Formula; System; Theory; Remark; Result
gaseous Al(tBu)⁺; doublet, cation of: (tert-butyl)aluminium; ωB97X-D3(BJ); -; zero-point energy E_ZP 3.253 eV
gaseous Ru(chd)(CO)2⁺; doublet, cation of: dicarbonyl(1,3-cyclohexadiene)ruthenium; ωB97X-D3(BJ); -; zero-point energy E_ZP 3.893 eV
gaseous GeF2Cl; name: chlorodifluorogermyl radical; ωB97X-D3(BJ); -; zero-point energy E_ZP 0.153 eV
gaseous Ir(N2)⁻; singlet, anion of: (dinitrogen)iridium; ωB97X-D3(BJ); a ground state's spin is unsure; zero-point energy E_ZP 0.219 eV
gaseous TiCp(NH2)2; name: diamido(cyclopentadienyl)titanium; ωB97X-D3(BJ); -; zero-point energy E_ZP 3.651 eV
gaseous Co(C2H4)2; name: bis(ethylene)cobalt; ωB97X-D3(BJ); -; zero-point energy E_ZP 2.881 eV
gaseous Si(nPr)(OMe); name: methoxo(propyl)silicon; ωB97X-D3(BJ); -; zero-point energy E_ZP 3.728 eV
gaseous BrF; name: bromine monofluoride; ωB97X-D3(BJ); -; "zero-point energy E_ZP 0.044 eV; harmonic wavenumber (ω_e) 709 cm^-1"